First-principles data

bare Ge(100), with buckled dimers (p(2×2)), surface Ge atom (bonded to 3 Ge, and to O of the adsorbate; 0.7 Å below the adsorbate-free surface's top heavy atom) beside intact adsorbed EtOH, coverage 0.78 per nm² / r2SCAN ΔSCF on r2SCAN+rVV10 geometries (remark: a 3p hole stands in for the 3d one) / germanium 3d5/2 ionisation energy referred to the adsorbate-free surface's vacuum level after calibration against a single measured line 34.30 eV / XPS chemical shift of Ge 3d5/2 from the substrate component 0.50 eV / Ge 3d5/2 BE shift from the substrate line (initial-state part only) 0.37 eV / final-state (screening) contribution to the Ge 3d5/2 binding energy shift from the substrate line 0.13 eV
Si0.5Ge0.5(100)(2×1) surface with one hydrogen atom bonded to each end of every dimer, surface Ge atom (bonded to H and 2 Ge, and to Si of the adsorbate; 0.1 Å above the adsorbate-free surface's top heavy atom) beside reacted SiH2 (inserted into a surface Ge-Si bond), 0.82 nm⁻² coverage / HSE06 ΔSCF on r2SCAN+rVV10 geometries (remark: its lab check passed, but had no case like this; one random arrangement of the alloy; a 3p hole stands in for the 3d one; other products may be lower) / germanium 3d5/2 ionisation energy referred to the adsorbate-free surface's vacuum level after calibration against a single measured line 33.94 eV / XPS chemical shift of Ge 3d5/2 from the substrate component 0.25 eV